Within RPBE//r²SCAN+rVV10, the removal of one surface atom as SiBr4(g) on Si(100)-(2×1), with one H on each dimer atom, after replacing 3.4 H per nm² by Br (1.18 nm² cell) (remark: not checked against measurements; an upper bound) is found to have a removal energy at the easiest site found, with any ligands taken from the surface of 5.71 eV.
Within optB88-vdW//rev-vdW-DF2, *SiClOCH(CH$_{2}$N(CH$_{3}$)$_{2}$)(CH$_{3}$) → *SiOCH(CH$_{2}$N(CH$_{3}$)$_{2}$)(CH$_{3}$) + *Cl on δ-Ni$_{2}$Si(100) (Ni-term., b < a < c) (remark: not checked against measurements) is found to have a reaction energy with each species adsorbed separately of 0.13 eV.
the gas-phase reaction SnMe3(acac) → SnMe2(acac) + Me (acac: acetylacetonato) was studied in a collision-limit estimate on ωB97M-V//PBE0-D3(BJ) (remark: not checked against measurements), where its upper-bound log10 k(p→∞) at 200 °C, with k in s⁻¹ equals -12.6, its upper-bound log10 k(p→∞) at 300 °C, with k in s⁻¹ equals -7.2 and its upper-bound log10 k(p→∞) at 400 °C, with k in s⁻¹ equals -3.4.
Within DFT (r2SCAN), the Σ21 (541)[-111] symmetric tilt grain boundary in bcc Fe (remark: not checked against measurements) is found to have an energy per unit area to cleave the defect-free crystal along the boundary planes of 5.21 J/m2.